Calculated properties

[r2SCAN molecular dynamics] monolayer of MoS2, then modified (added O: 0.7 per nm²), recoil ejection of SO from the surface, kick along the outward normal to the group SO as a whole, which has 3 S-Mo bonds to the surface and whose S lies 1.47 Å below the highest atom, 1.40 nm² cell at 0 K, one trajectory after a recoil of 4.398 eV: greatest force pulling the SO back = 4.67 eV/Å, rise of the SO at the greatest force = 0.620 Å, angle of its flight from the normal (as the SO comes clear) = 13 degrees, kinetic energy of its lateral motion (as the SO comes clear) = 0.01 eV, kinetic energy of its rotation and vibration (as the SO comes clear) = 0.22 eV, kinetic energy of the slab (as the SO comes clear) = 0.48 eV